PtCu2 [C2/m], (100) surface, 15.8 Å film
functional: MEAM (force field)
surface energy: 1.94 J/m2

ferroelectric orthorhombic hafnium oxide, (100) surface plane, slab thickness = 5.3 Å
functional: PET-OMAD-S (machine-learned potential)
remark: doubtful: the cells may differ in a second way, such as a distortion that only some of them made, so their differences needn't come from the stated change
surface energy: 1.33 J/m2

ordered PbS0.5Se0.5 [#166], (11-20) surface plane, slab thickness = 8.5 Å
functional: DFT (PBE)
remark: doubtful: it includes the strain energy of another functional's geometry
surface energy: 0.23 J/m2

Sb4Se3Te3 [P-1], (110) surface, 10.5 Å film
functional: DFT (PBE)
remark: doubtful: it includes the strain energy of another functional's geometry
surface energy: 0.24 J/m2